DFT results

IrLaSr [P3m1], point defect Ce$_\text{La}$, 1 in 9
functional: PBEsol
density of states within about 0.4 eV of the Fermi level: 0.942 states/eV per atom

spinel VMg$_{2}$O$_{4}$, point defect Fe$_\text{V}$, 1 in 4
functional: HSE06
density of states within about 0.4 eV of the Fermi level: 0.006 states/eV per atom
net spin moment of the cell: 7 μB
largest spin moment on one atom: 4.019 μB

Fe3Co2Ni3 [P3m1]
functional: PBEsol
density of states within about 0.4 eV of the Fermi level: 1.280 states/eV per atom
spin polarisation near the Fermi level: -24.13 %
shear modulus (Hill average): 76.47 GPa
Young's modulus (Hill average): 201.5 GPa
elastic constant C11: 297.4 GPa
elastic constant C12: 175.9 GPa

Ba2TaRuO6 [Fm-3m]
functional: r2SCAN
density of states within about 0.4 eV of the Fermi level: 0.298 states/eV per atom
spin polarisation near the Fermi level: -83.52 %
largest spin moment on one atom: 0.682 μB

W$_{3}$NbS$_{5}$Te$_{3}$ [P3m1]
functional: vdW-DF2
density of states within about 0.4 eV of the Fermi level: 0.302 states/eV per atom

TiSi [Cmmm], point defect Zr$_\text{Ti}$, 1 in 16
functional: PBEsol
density of states within about 0.4 eV of the Fermi level: 0.595 states/eV per atom

Mn$_{6}$BGe$_{2}$ [P-62m]
functional: v2-sregTM
density of states within about 0.4 eV of the Fermi level: 0.678 states/eV per atom
spin polarisation near the Fermi level: 6.14 %
largest spin moment on one atom: 3.003 μB

PdNi$_{4}$Ir$_{4}$ [I4/mmm]
functional: LDA
density of states within about 0.4 eV of the Fermi level: 1.584 states/eV per atom
spin polarisation near the Fermi level: -4.70 %
largest spin moment on one atom: 0.231 μB

Ni$_{3}$CoTi$_{4}$Si$_{4}$ [Pm]
functional: r2SCAN
density of states within about 0.4 eV of the Fermi level: 0.608 states/eV per atom
energy of mixing from TiCoSi and TiNiSi in the Pnma structure: 4.930 meV/atom

NbMoSi [P31m]
functional: HSE06
density of states within about 0.4 eV of the Fermi level: 0.296 states/eV per atom

monoclinic Pt$_{3}$Si, point defect In$_\text{Si}$, 1 in 8
functional: PBEsol
density of states within about 0.4 eV of the Fermi level: 0.383 states/eV per atom

Zr2Ti3NbN6 [Pmm2], neutral Ti-on-Zr antisite (site 2 of 2), 48-atom cell
functional: r2SCAN
density of states within about 0.4 eV of the Fermi level: 0.408 states/eV per atom

Al$_{2}$ZnLaSi [I4mm], point defect La$_\text{Al}^{×}$, 25-atom cell
functional: PBEsol
density of states within about 0.4 eV of the Fermi level: 0.477 states/eV per atom

La4AgZn2Al [R-3m]
functional: HSE06
density of states within about 0.4 eV of the Fermi level: 0.772 states/eV per atom

Pb$_{4}$Al$_{4}$PdNi$_{3}$ [P-43m]
functional: PBEsol
density of states within about 0.4 eV of the Fermi level: 0.348 states/eV per atom

TaNbWSi6 [Fmm2], neutral W-on-Si antisite (next to 1 Nb, 5 Si, 3 Ta and 1 W), 27-atom cell
functional: PBEsol
density of states within about 0.4 eV of the Fermi level: 0.317 states/eV per atom

NbCaO$_{3}$ [R-3m]
functional: r2SCAN
density of states within about 0.4 eV of the Fermi level: 0.239 states/eV per atom

SnAg$_{5}$Au$_{6}$ [C2/m]
functional: HSE12s
density of states within about 0.4 eV of the Fermi level: 0.236 states/eV per atom

InHf$_{2}$Te$_{4}$ [P2/m], point defect Nb$_\text{Hf}$ (site 1 of 2), 1 in 8
functional: HSEsol
density of states within about 0.4 eV of the Fermi level: 0.266 states/eV per atom

Sc$_{4}$SbS$_{3}$ [P6$_{3}$/mmc], point defect As$_\text{Sb}$, 1 in 6
functional: r2SCAN+rVV10
density of states within about 0.4 eV of the Fermi level: 0.453 states/eV per atom

Hf$_{8}$CN$_{5}$ [P1], point defect P$_\text{N}$ (site 4 of 5), 1 in 10
functional: PBEsol
density of states within about 0.4 eV of the Fermi level: 0.467 states/eV per atom

TaRhCu4 [F-43m], Pd substituting for Cu, 25% Pd
functional: HSE06
density of states within about 0.4 eV of the Fermi level: 0.427 states/eV per atom

Mn$_{2}$TaS$_{6}$, two-dimensional (2D) nanosheet
functional: BEEF-vdW
density of states within about 0.4 eV of the Fermi level: 0.369 states/eV per atom
spin polarisation near the Fermi level: -57.80 %
largest spin moment on one atom: 2.531 μB

Hf$_{2}$CSn [R3m], point defect Va$_\text{Hf}^{×}$ (site 2 of 2), 28-atom cell
functional: HSE06
density of states within about 0.4 eV of the Fermi level: 0.279 states/eV per atom